| formula | symmetry | case | method | remark | vacuum work function [eV] | observed |
|---|---|---|---|---|---|---|
| indium (In) | - | (111)-cut slab, approx. thickness 9 Å, Sb instead of the outermost In | PBE | doubtful | 3.96 | - |
| fluorite-type lutetium dihydride | - | (111) facet, 11.6 Å thick film | PBE | - | 3.01 | - |
| fluorite-type nickel disilicide | - | (111) facet, 15.6 Å thick film | LDA | - | 4.77 | NiSi2 (Fm-3m): work function = 5.03 eV |
| TiNbO4 | Cmmm | (010) surface, 10.0 Å film | LDA | - | 4.38 | - |
| RuCuAl4 | I422 | (100) surface, 8.9 Å film | PBEsol | - | 4.34 | - |
| RuRh5 | C2/m, No. 12 | (100) facet, 11.3 Å thick film | PBEsol | - | 5.07 | - |
| VCrMo2N4 | P-3m1, No. 164 | (11-20) facet, 5.6 Å thick film | revPBE | doubtful | 3.67 | - |
| tetragonal zirconium trialuminide | - | (100) facet, 6.0 Å thick film | PBEsol | - | 4.35 | ZrAl3 (phase not stated): work function = 3.31 eV (1400 K, approximate) |
| WC-type niobium nitride | - | (11-20) facet, 8.8 Å thick film | r²SCAN | - | 4.13 | NbN (phase not stated): work function = 3.92 eV |
| AlCu | P4/mmm | (110) surface, 7.9 Å film | PBE | - | 4.43 | - |
| ordered Ge0.5Si2.5C | R3m, No. 160 | (11-20) facet, 4.9 Å thick film | PBE+D3(BJ) | - | 4.93 | - |
| hafnium pentatelluride (HfTe5) | Cmcm, No. 63 | 2D form, number of layers: 2 | LDA | - | 4.66 | - |
| La2GaAl2As | Imm2, No. 44 | (010) facet, 8.7 Å thick film | r²SCAN | - | 3.19 | - |
| ordered TaAs0.5P0.5 | P-6m2, No. 187 | (11-20) facet, 8.3 Å thick film | revPBE | - | 3.99 | - |
| As2SSe2 | - | phosphorus at the sulfur position (PS) (1-fold site) in a sheet, 16.7% P substitution | PBEsol | doubtful | 5.00 | - |
| AsP | - | (11-20) film, about 9 Å thick, with Sb for the outermost As | revPBE | - | 4.25 | - |